SevenNet-0 (machine-learned potential) predicts that Bi1 In2 S2 Se2 (Imma, no. 74) (remark: doubtful: the cell and its end members may not have kept one structure) has an E_mix (ref. In₂BiS₄ and In₂BiSe₄, both Imma) of 7.680 meV per atom.